DFT results

According to ωB97M-V/SMD//B3LYP-D4 with no outer waters and a literature proton hydration energy, the aqueous half-reaction [Cu(CHN4)(H2O)4]⁺ + e⁻ ⇌ [Cu(CHN4)(H2O)2] + 2 H2O (ligand, in any protonation state: tetrazolate) (remark: this method missed its lab check; the method's mean absolute error on like measurements is 0.49 V; a structure keeps a stray imaginary mode) has a standard reduction potential vs SHE of 0.72 V.

According to rev-vdW-DF2, BOH(ads) on W(110) has a net Bader charge on the adsorbate of -0.44 e, a work function change on adsorption (one adsorbate per 1.14 nm²) of -0.10 eV and a highest harmonic wavenumber of the adsorbate of 3670 cm-1.

According to ωB97M-V//ωB97X-D3(BJ), the dissociation of gas-phase CH2⁺ into CH⁺ and H (remark: not checked against measurements) has a dissociation energy at 0 K of 4.68 eV.

At the transition-state theory with Eckart tunneling on ωB97M-V//ωB97X-D3(BJ) level, the gas-phase silylation WH2Cp2 + Si2H6 → WH(SiH3)Cp2 + SiH4 (remark: not checked against measurements; a lower saddle may exist) shows a log10 of the rate constant in cm³ molecule⁻¹ s⁻¹ (100 °C, high-pressure limit) of -40.6, a log10 of the rate constant in cm³ molecule⁻¹ s⁻¹ (200 °C, high-pressure limit) of -35.0, a log10 of the rate constant in cm³ molecule⁻¹ s⁻¹ (300 °C, high-pressure limit) of -31.4 and a log10 of the rate constant in cm³ molecule⁻¹ s⁻¹ (400 °C, high-pressure limit) of -28.8.

According to transition-state theory on r2SCAN+rVV10, the reaction HexSH → C6H13S* + H* (by S-H scission; HexSH = hexanethiol) on clean Mo(110) surface (A = 1.12 nm², P = 10 Pa) (remark: this method missed its lab check on sticking probabilities; an upper limit; no saddle was found) has a log10 of the reaction probability per collision (250 °C) of 0.0.

According to PBE0-D3(BJ)//ωB97X-D3(BJ), the gas-phase dissociative ionization e⁻ + Ge(SiH3) → Ge⁺ + SiH3 + 2 e⁻ (remark: not checked against measurements) has a thermochemical threshold energy at 0 K of 10.18 eV.

According to LDA, charge-compensated La/Ge co-doped polar orthorhombic Hf0.5Zr0.5O2 (Pca2_1) with La on 12.5% and Ge on 6.25% of cation sites and vacancies on 3.12% of O sites (no applied stress, one SQS realization with cell contents Hf13Zr13La4Ge2O62) (remark: not checked against measurements; the polar phase is strongly distorted) has a Hill bulk modulus of 189 GPa and a Hill shear modulus of 71 GPa.

At the HSE06-D3//r2SCAN+rVV10 level, Zr(NEtMe)4 adsorbed on amorphous SiO2 with 4.1 OH per nm² (adsorbed as the whole molecule, 0.69 per square nanometre) (remark: the same calculation in r2SCAN+rVV10 missed its lab check; one small patch, and a learned potential made the glass; the surface is metastable, as it has a lower form; at best metastable, as a reacted form is lower in r2SCAN+rVV10) shows an adsorption energy (negative if bound) of -1.54 eV.

At the r²SCAN level, an O atom (bonded to 1 In, 2 Ga and 1 Zn; 2.82 Å from the defect) at an O vacancy (charge 0; the missing O was bonded to 1 In, 1 Ga and 1 Zn; nearest metals Ga at 1.5 Å, Zn at 1.8 Å, In at 1.8 Å, In at 3.4 Å and Zn at 3.4 Å) in a-InGaZnO4 (cooling rate 3 K/ps) (remark: such values missed their lab check; a learned potential made the glass) shows a quadrupole coupling C_Q of ¹⁷O of 2.59 MHz and a field-gradient asymmetry η of 0.69.

At the r²SCAN level, a P–Ti defect pair (P_Si–Ti_Si) in β-Si3N4 (charge 0, C1 symmetry, atom: the defect's P, with 4 N as neighbours) shows an on-site force constant (stiffest axis, with all other atoms held) of 56.9 eV/Å², an on-site force constant (middle axis, with all other atoms held) of 45.0 eV/Å² and an on-site force constant (softest axis, with all other atoms held) of 39.3 eV/Å².

According to ωB97M-V/SMD//B3LYP-D4 with no outer waters, the aqueous half-reaction [VO(OH)3] + H2O + H⁺ + e⁻ ⇌ [VO(OH)2(H2O)2] (remark: this method missed its lab check; the method's mean absolute error on like measurements is 0.49 V) has a standard reduction potential vs SHE of 0.53 V.

At the PBEsol + harmonic transition-state theory on rescaled r2SCAN geometries and vibrations level, O diffusing interstitially in TaN (space group P-6m2, No. 187) (parallel to [001], where diffusion is fastest, H2O and H2 partial pressures of 1 bar each, dilute-solution approximation, ignoring compound formation) (remark: not checked against measurements; a lower path may have been missed) shows a log10 of the permeability in atoms/(m s) (100 °C) of -65.6, a log10 of the permeability in atoms/(m s) (400 °C) of -27.3 and a log10 of the permeability in atoms/(m s) (800 °C) of -9.5.